Calculations on the (010) surface of NiCuAl2 in Cm (7.3 Å film) with PBE yield an average nearest-neighbour interatomic distance of 2.441 angstrom, a slab thickness d between the centres of the outermost atoms of 5.911 angstrom and a shortest nearest-neighbor distance of 2.367 angstrom.
Calculations on a two-dimensional structure of rhombohedral GeSb2Te4 in R3m (thickness 1 layer) with LDA yield a computed E_gap of 0.42 eV.
With MACE-MPA-0 (machine-learned potential), we obtain for tetragonal HfZrSiGeO8 in I-4m2 a heat of formation of -3.01 eV per atom.
Calculations on a neutral vacancy on the O sublattice (site 3 of 4) in monoclinic Y2TaNbO8 in P2 (24-site supercell) with PBE0 yield a computed widest gap in the density of states around EF of 3.264 eV and a computed energy separation between the highest filled and lowest empty states of 2.424 eV.
With PBE+D3(BJ), we obtain for a two-dimensional structure of C a workfunction of 4.44 eV.
With PBE, we obtain for the (001) face of Ge (8.5 Å layer with hydrogen surface passivation) an ionisation energy of 4.86 eV.
With PBE, we obtain for a neutral Ti vacancy (site 1 of 2) in Ti2Pt2GeSi in P-4m2 (under -0.75% of biaxial strain in the (001) plane, 48-atom cell) a maximum site-projected spin moment of 0.134 Bohr magnetons.
Calculations on the (11-20) face of rhombohedral NaBiS2 in R-3m (d_slab = 8.1 Å) with HSE06 yield an ionisation energy of 5.23 eV.
Calculations on the (010) face of orthorhombic In2AlP2Sb in Imm2 (d_slab = 4.3 Å) with LDA yield an E_vac − E_CBM of 3.79 eV.
With PBE0, we obtain for a neutral vacancy on the Mg sublattice (site 3 of 3) in monoclinic ordered MgSe0.4Te0.6 in C2/m (40-site supercell) (remark: doubtful) a computed widest gap in the density of states around EF of 1.070 eV and a M_tot per cell of 1.995 Bohr magnetons.
With PBE, we obtain for the (001) face of monoclinic ZrO2 in P21/c (d_slab = 5.3 Å) (remark: doubtful: a label or description may not fit the structure that was computed) an ionisation energy of 7.04 eV.
Calculations on orthorhombic BaSrHfZrO6 in Pmmm with r2SCAN (remark: doubtful: it includes the strain energy of another functional's geometry) yield an energy of mixing ΔE_mix (reference states: BaSrHf2O6 and BaSrZr2O6, both in space group P4/mmm) of 0.205 meV atom⁻¹.
Calculations on a neutral Sb-on-As antisite in Al3As2Sb in Imm2 (30-atom cell) with PBE0@PBE yield a computed widest gap in the density of states around EF of 2.279 eV and a computed energy separation between the highest filled and lowest empty states of 2.279 eV.
Calculations on monoclinic ordered Ge0.375Si0.625 in Pm with PBE yield an isotropic shear modulus μ (Hill approximation) of 57.81 GPa and an E_Hill of 139.1 GPa.
With PBEsol+D3, we obtain for a slab cut parallel to the (110) plane of Si2N2O (approximately 14 Å thick, with P on the outermost N sites) a computed E_gap of 1.82 eV.
With r2SCAN, we obtain for the (110) face of B2 PdCu (d_slab = 10.7 Å) a workfunction of 5.06 eV.